α-cristobalite SiO2(101) with 4.9 single silanols per nm², reaction O-Ru(EtCp)* + O3 → O-Ru(EtCpO3)* (oxidant's insertion; following O-H* + Ru(EtCp)(dmpd) → O-Ru(EtCp)* + Hdmpd; the grafted Ru is bonded to one O and one OH of the surface; dmpd = 2,4-dimethylpentadienyl), 1.63 nm² cell | HSE06-D3(BJ)//r²SCAN+rVV10 (remark: not checked against measurements; a spin crossing wasn't calculated; its electronic state is in doubt; one determinant describes ozone poorly; the surface has already gained unpaired spins) | Ea (relative to the adsorbed state) 0.88 eV | overall energy barrier (largest rise from any state to a later one) 0.88 eV
otherwise H-covered Si(001)-(2×1) with SB steps (nonrebonded), reaction H2O(g) → OH* + H* (dissociative adsorption) at two neighbouring atoms of a step's edge (bare Si and bare Si), 4.73 nm² cell | RPBE//r²SCAN+rVV10 (remark: r2SCAN+rVV10 missed its lab check on barriers; a lower path may exist; a spin crossing wasn't calculated) | Ea (relative to the adsorbed state) 0.09 eV | ETS − E(separated reactants) -0.38 eV | activation energy for the back reaction 2.01 eV